Simulation summary

crystal; space group; case; theory; shortest S-Ru interatomic distance [angstrom]; distance of the sulfur atom from its nominal lattice position [angstrom]
Ru; P6_3/mmc; Cu-S pair (Cu on Ru's site and S on Ru's site), 96-site supercell, 4.81 Å apart, on lattice sites 4.27 Å apart, sharing no host neighbours; r2SCAN; 2.30; 0.51